First-principles data

Calculations on the lithium tantalum oxide LiTaO$_2$ [No. 194] with derived from the RPA on the volume (on r2SCAN's orbitals) yield a density by the RPA of 9.66 g/cm³.

Calculations on 2H-YCuO2 [P63/mmc] with derived from the RPA on the volume (on r2SCAN's orbitals) yield a density by the RPA of 4.983 g/cm³.

With derived from the RPA on the volume (on r2SCAN's orbitals), we obtain for the potassium niobium sulfide KNbS$_2$ [No. 194] a density by the RPA of 4.10 g/cm³.

Calculations on 2H-CuScO2 [P63/mmc] with derived from the RPA on the volume (on r2SCAN's orbitals) yield a density by the RPA of 4.544 g/cm³.

With derived from the RPA on the volume (on r2SCAN's orbitals), we obtain for the silver palladium selenide AgPd$_2$Se$_3$ [No. 164] a density by the RPA of 7.65 g/cm³.

With derived from the RPA on the volume (on r2SCAN's orbitals), we obtain for the barium copper oxide BaCu$_2$O$_2$ [No. 141] a density by the RPA of 5.97 g/cm³.

Calculations on Sr2Ti3O8 [C2/m] with derived from the RPA on the volume (on r2SCAN's orbitals) yield a density by the RPA of 4.292 g/cm³.

Calculations on the scandium indium oxide ScInO$_3$ [No. 148] with derived from the RPA on the volume (on r2SCAN's orbitals) yield a density by the RPA of 5.66 g/cm³.